First-principles data

In2S3 monolayer (α-In2Se3 prototype), fixed-cell homogeneous polarization reversal path at a biaxial strain of +4%; PBEsol (remark: not checked against measurements); switching barrier 81.47 meV per 5-atom cell
an α-In2Se3-type monolayer of Ga2S3, uniform polarization reversal at fixed lattice; PBEsol (remark: not checked against measurements); switching barrier 119.91 meV per 5-atom cell